Computed values

When the point defect Cl_{Te} (next to 5 Pb and 1 Sn) in Pb₆SnTe₇ (R3̄, no. 148) (1 in every 14 substituted) is calculated with PET-MAD-S 1.6 (machine-learned potential), the substitution energy is -0.67 eV.
When the (010) surface of Pb5SSe2Te2 (C2/m) (4.4 Å film) is calculated with optPBE-vdW (remark: doubtful: it includes the strain energy of another functional's geometry), the surface energy is 0.31 J/m2.